Simulation summary

4H-silicon carbide (space group P63mc), point defect Sn(Si), 4H phase, 1×10^20 cm^-3 neutral defects on hexagonal Si sites, average over crystal directions | PBEsol (partly with r2SCAN force constants) + T-matrix and Boltzmann transport (remark: the same calculation in r2SCAN missed its lab check; from a small supercell, whose images affect the defect strongly) | lattice thermal conductivity at 300 K with defect scattering from the mass difference only 161 W/mK | κL (300 K, defect IFC perturbation only) 347 W/mK